Calculated properties

| compound | case | functional | remark | result |
|---|---|---|---|---|
| amorphous Al2O3 surface with 7.2 OH groups per nm² after bis(tert-butylimido)bis(dimethylamido)molybdenum reacts with O-H* to form O-Mo(NtBu)2(NMe2)* and release dimethylamine | reaction Mo(NtBu)2(NMe2)* + H2 → MoH(NtBu)2* + HNMe2, A = 2.22 nm², P = 10 Pa | transition-state theory on optB88-vdW//r²SCAN+rVV10 | not checked against measurements; one patch of a glass that a learned potential made; the precursor's own reaction is doubtful; the slab has a lower form | Arrhenius activation energy for reaction from the adsorbed state (250 °C) 1.33 eV; lg(k/s⁻¹) for the reaction starting from the adsorbed state, 250 °C -2.3; base-10 logarithm of the reverse rate coefficient in s⁻¹ at 250 °C 4.2; −k_B d ln k_des/d(1/T) of the gaseous product at 250 °C 1.13 eV; log10 k_des (k_des in s⁻¹) for the gaseous product at 250 °C 7.4; log10 of the reaction probability per impingement at T = 250 °C -15.3 |
| clean (100) surface of TiN | reaction Ru(EtCp)2 → C14H17Ru* + H* (by C-H scission, on the surface's metal atoms; Ru(EtCp)2 = bis(ethylcyclopentadienyl)ruthenium) at a full inhibitor layer of hexafluoroacetylacetone (enol) (bound by Hhfac → C5HO2F6* + ½ H2; 2.8 per nm²), A = 1.78 nm², P = 10 Pa | transition-state theory on optB88-vdW//r²SCAN+rVV10 | not checked against measurements; from a constrained structure, not a true saddle; its electronic state is in doubt; with estimated vibrations | Arrhenius activation energy for reaction from the adsorbed state (250 °C) 3.36 eV; lg(k/s⁻¹) for the reaction starting from the adsorbed state, 250 °C -18.9; log10 of the reaction probability per impingement at T = 250 °C -30.0 |
| W(110) (clean surface) | reaction C2H3O2* + H2O → AcOH + OH* at a full inhibitor layer of acetic acid (bound by AcOH → C2H3O2* + ½ H2; 7.4 per nm²), A = 1.48 nm², P = 10 Pa | transition-state theory on rev-vdW-DF2//r²SCAN+rVV10 | r2SCAN+rVV10 missed its lab check on layers' densities and losses; a higher saddle may lie on the way; an unconfirmed saddle; an upper limit | Arrhenius activation energy for reaction from the adsorbed state (250 °C) 2.27 eV; lg(k/s⁻¹) for the reaction starting from the adsorbed state, 250 °C -10.6; base-10 logarithm of the reverse rate coefficient in s⁻¹ at 250 °C 1.7; log10 of the reaction probability per impingement at T = 250 °C -25.9 |
| Ru(0001) (clean surface) | reaction HfCl4 → HfCl3* + Cl* at a full inhibitor layer of diethyl disulfide (bound by Et2S2 → 2 C2H5S*; 2.5 per nm²), less one molecule per cell,, A = 1.57 nm², P = 10 Pa | transition-state theory on optB88-vdW//r²SCAN+rVV10 | not checked against measurements; from a constrained structure, not a true saddle; the inhibitors move aside, over an unknown barrier; with estimated vibrations | Arrhenius activation energy for reaction from the adsorbed state (250 °C) 0.29 eV; lg(k/s⁻¹) for the reaction starting from the adsorbed state, 250 °C 10.3; base-10 logarithm of the reverse rate coefficient in s⁻¹ at 250 °C 10.4; log10 of the forward rate per site in s⁻¹ at 250 °C, ignoring the reverse reaction 4.1 |
| a-Si3N4 with 4.3 NH2/nm² and 4.3 NH/nm² | reaction WF6 → WF5* + F* at a full inhibitor layer of acetylacetone (enol) (bound by Hacac + NH2* → C5H7O2* + NH3; 3.4 per nm²), A = 1.16 nm², P = 10 Pa | transition-state theory on rev-vdW-DF2//r²SCAN+rVV10 | not checked against measurements; from a constrained structure, not a true saddle; its edge-sharing tetrahedra may be unusually reactive; its electronic state is in doubt; one patch of a glass that a learned potential made; the slab has a lower form; with estimated vibrations | Arrhenius activation energy for reaction from the adsorbed state (400 °C) 1.70 eV; lg(k/s⁻¹) for the reaction starting from the adsorbed state, 400 °C 0.0; log10 of the forward rate per site in s⁻¹ at 400 °C, ignoring the reverse reaction -10.4 |
| Mo(110) (clean surface) | reaction C5HF6O2* + H2 → Hhfac + H* at a full inhibitor layer of hexafluoroacetylacetone (enol) (bound by Hhfac → C5HO2F6* + ½ H2; 2.6 per nm²), A = 1.54 nm², P = 10 Pa | transition-state theory on rev-vdW-DF2//r²SCAN+rVV10 | r2SCAN+rVV10 missed its lab check on layers' densities and losses | Arrhenius activation energy for reaction from the adsorbed state (250 °C) 1.24 eV; lg(k/s⁻¹) for the reaction starting from the adsorbed state, 250 °C 0.4; base-10 logarithm of the reverse rate coefficient in s⁻¹ at 250 °C 5.1; −k_B d ln k_des/d(1/T) of the gaseous product at 250 °C 2.54 eV; log10 k_des (k_des in s⁻¹) for the gaseous product at 250 °C -3.5; log10 of the reaction probability per impingement at T = 250 °C -20.7 |
| amorphous SiO2 with 4.1 OH per 100 Å² of surface | reaction O-H* + Ru(EtCp)(dmpd) → O-Ru(EtCp)* + Hdmpd (Ru(EtCp)(dmpd) = (2,4-dimethylpentadienyl)(ethylcyclopentadienyl)ruthenium) at a full inhibitor layer of bis(dimethylamino)dimethylsilane (bound by SiMe2(NMe2)2 + H* → SiC4H12N* + C2H7N; 2.1 per nm²), less one molecule per cell,, A = 1.45 nm², P = 10 Pa | transition-state theory on optB88-vdW//r²SCAN+rVV10 | not checked against measurements; from a constrained structure, not a true saddle; one patch of a glass that a learned potential made; the reference layer relaxed to a lower form; the slab has a lower form; with estimated vibrations | Arrhenius activation energy for reaction from the adsorbed state (250 °C) 1.05 eV; lg(k/s⁻¹) for the reaction starting from the adsorbed state, 250 °C 3.2; base-10 logarithm of the reverse rate coefficient in s⁻¹ at 250 °C 10.6; log10 of the reaction probability per impingement at T = 250 °C -7.1 |
| Cu(111) (clean surface) | reaction HfCp(NMe2)3 → C11H22HfN3* + H* (by C-H scission; HfCp(NMe2)3 = (cyclopentadienyl)tris(dimethylamido)hafnium) at a full inhibitor layer of 1-hexyne (bound by BuCCH → C6H9* + ½ H2; 6.1 per nm²), less one molecule per cell,, A = 1.48 nm², P = 10 Pa | transition-state theory on rev-vdW-DF2//r²SCAN+rVV10 | not checked against measurements; a surface atom is drawn up, over an unknown barrier; from a constrained structure, not a true saddle; with estimated vibrations | Arrhenius activation energy for reaction from the adsorbed state (250 °C) 3.16 eV; lg(k/s⁻¹) for the reaction starting from the adsorbed state, 250 °C -17.7; log10 of the reaction probability per impingement at T = 250 °C -32.0 |
| bare Co(0001) | reaction Ru(EtCp)2 → C14H17Ru* + H* (by C-H scission; Ru(EtCp)2 = bis(ethylcyclopentadienyl)ruthenium) at a full inhibitor layer of acetylacetone (enol) (bound by Hacac → C5H7O2* + ½ H2; 2.7 per nm²), less one molecule per cell,, 1.47 nm² cell, gas at 10 Pa | transition-state theory on rev-vdW-DF2//r²SCAN+rVV10 | not checked against measurements; an unconfirmed saddle; the inhibitors move aside, over an unknown barrier; with estimated vibrations | Arrhenius activation energy for reaction from the adsorbed state (250 °C) 0.61 eV; lg(k/s⁻¹) for the reaction starting from the adsorbed state, 250 °C 7.2; base-10 logarithm of the reverse rate coefficient in s⁻¹ at 250 °C 7.4; log10 of the reaction probability per impingement at T = 250 °C -4.0 |
| 4H-SiC(0001) with each outermost Si atom capped by a single OH | reaction O-H* + RuO4 → O-RuO3(OH)*, A = 0.98 nm², P = 10 Pa | transition-state theory on optB88-vdW//r²SCAN+rVV10 | r2SCAN+rVV10 missed its lab check on sticking probabilities; a higher saddle may lie on the way; an electron probably moves on adsorption; on the hexagonally stacked one of this polytype's two terraces; the path was followed in a higher electronic state | Arrhenius activation energy for reaction from the adsorbed state (250 °C) 1.27 eV; lg(k/s⁻¹) for the reaction starting from the adsorbed state, 250 °C -0.6; log10 of the forward rate per site in s⁻¹ at 250 °C, ignoring the reverse reaction -8.8 |
| amorphous Ta2O5 with 4.7 OH per 100 Å² of surface | reaction Ru(tmm)(CO)3 → Ru(tmm)(CO)2* + CO (Ru(tmm)(CO)3 = tricarbonyl(trimethylenemethane)ruthenium) at a full inhibitor layer of acetylacetone (enol) (bound by Hacac + OH* → C5H7O2* + H2O; 3.1 per nm²), A = 1.27 nm², P = 10 Pa | transition-state theory on rev-vdW-DF2//r²SCAN+rVV10 | not checked against measurements; an unconfirmed saddle; one patch of a glass that a learned potential made; the slab has a lower form; with estimated vibrations | Arrhenius activation energy for reaction from the adsorbed state (250 °C) 1.98 eV; lg(k/s⁻¹) for the reaction starting from the adsorbed state, 250 °C -6.3; base-10 logarithm of the reverse rate coefficient in s⁻¹ at 250 °C 8.8; log10 of the reaction probability per impingement at T = 250 °C -18.9 |
| amorphous Si2N2O with 1.7 NH2, 3.4 OH and 3.4 NH per nm² | reaction O-H* + Ru(tmm)(CO)3 → O-Ru(CO)3(tmm·H)* (Ru(tmm)(CO)3 = tricarbonyl(trimethylenemethane)ruthenium), 1.18 nm² cell, gas at 10 Pa | transition-state theory on optB88-vdW//r²SCAN+rVV10 | r2SCAN+rVV10 missed its lab check on sticking probabilities; its edge-sharing tetrahedra may be unusually reactive; one patch of a glass that a learned potential made; the slab has a lower form | Arrhenius activation energy for reaction from the adsorbed state (250 °C) 0.93 eV; lg(k/s⁻¹) for the reaction starting from the adsorbed state, 250 °C 3.5; base-10 logarithm of the reverse rate coefficient in s⁻¹ at 250 °C 5.8; log10 of the forward rate per site in s⁻¹ at 250 °C, ignoring the reverse reaction -2.3 |